Computed values

| formula | case | theory | remark | E_vac − E_CBM [eV] |
|---|---|---|---|---|
| Ga₆TeSe₂S₃ | free-standing 2D crystal | HSE06@PBE | doubtful | 3.83 |